Simulation summary

ZrIr2SiGe in I4mm / PBEsol / density of states N(E) averaged over approximately EF ± 0.4 eV 0.362 states/eV per atom
C4H5BrN2O in P-1, at 4 GPa / HISS / computed smallest valence-to-conduction band gap at the same k-point 4.970 eV
La2Zr2S7 in Fd-3m / PBEsol / mean atomic volume 24 A^3/atom
InSbSSe2 in P3m1 / OFR2 / electron band mass 0.17 m0
CuAl2S3I in Cm / mBJ / computed VBM–CBM gap 2.2 eV
GaMn2Ta in P4/mmm, +3.6% (001) biaxial strain, out-of-plane dimension fixed / r2SCAN (remark: doubtful: the cells may be in different spin or electronic states, so their differences needn't come from the stated change) / largest local magnetic moment (spin contribution) 2.904 μ_B / E_strain 1.985 meV per atom / mean in-plane stress (negative in compression) 3.356 GPa
MoV2Se6 in P-6m2, -1% strain applied along the [11-20] axis / rev-vdW-DF2 / magnetization M 0.2 μB/atom
C4H3IN2 in Pnma / r2SCAN+D3(BJ) (remark: doubtful: it includes the strain energy of another functional's geometry) / ΔHf 0.0 eV/atom
tungstic oxide in Pbcn, +2.4% strain applied along the [001] axis / r2SCAN (remark: doubtful) / hole eff. mass (directional harmonic avg.) 1.914 m0
PdCoCaGe2 in I-4m2 / PET-OMat-S (machine-learned potential) / ΔHf -0.5 eV/atom
chalcopyrite CuGaS2 in I-42d, -3% uniaxial strain along [110], other dimensions held / HSE06 / computed VBM–CBM gap 2.3 eV; vs expt.: unstrained CuGaS2 (chalcopyrite, I-42d): band gap 2.43 eV (300 K)
Pb5HgSSe5 in R3 / HSE06 / mean atomic volume 34 A^3/atom
NaGeP in R3m / HSE06 / electron band mass 0.28 m0
CdZn3Se3Te in R3m / r2SCAN / computed VBM–CBM gap 1.3 eV
MoCrTa2 in P4/mmm / rMS-RPBEl / density of states N(E) averaged over approximately EF ± 0.2 eV 0.847 states/eV per atom / average electron speed at the Fermi level 5.530 10⁵ m/s
Ba2UZnO6 in Fm-3m, +3% biaxial strain in the (001) plane / EV93 / relative permittivity εr (electronic contribution, averaged over directions) 4.621 / n∞ (orientational average) 2.150